With HSE06 hybrid DFT, we obtain for a (10-10) slab of Ti₃Rh₄Au in R-3m, #166 (5.0 Å film) a density of states within about 0.2 eV of the Fermi energy of 0.440 states/eV per atom.
Calculations on the point defect B_C (site 2 of 2) in Y₂C₂Se in P-1, #2 (1 in 12) with HSE06 hybrid DFT yield a substitutional energy of 0.38 eV.
Calculations on a (10-10)-oriented film of Sc₃IrGa₂Al₃ (about 12 Å thick (on the ordered crystal's own axes)) with BEEF-vdW yield a calculated energy gap of 0.00 eV.
With r2SCAN meta-GGA, we obtain for the neutral point defect V_Mo (next to 6 C) in CrMo₃C₂N₂ in P3m1, #156 (32-atom cell, from the pure elements) a formation enthalpy of 4.13 eV.